wurtzite AlN alloyed with Ca and Zr at 8.33% and 8.33% of the cation sites, respectively, (0001) film, in-plane biaxial strain +2%, a single quasi-random Al40Ca4Zr4N48 configuration, best (lowest) unconstrained path found for reversing P in 48 f.u.; r²SCAN+rVV10; V_TS per cation 23.08 Å³; axial ratio c/a of the saddle-point configuration 1.523; computed band-gap energy (at the transition state) 2.74 eV
polar orthorhombic HfO2 (space group Pca2_1) with 12.5% of the cations replaced by Gd and 6.25% of the anions replaced by F, zero stress, one Hf28Gd4O60F4 special quasirandom structure (SQS); r²SCAN+rVV10; cell volume divided by the number of cation sites 34.17 Å³; mean polar off-site displacement of the anion sublattice from fluorite 0.279 angstrom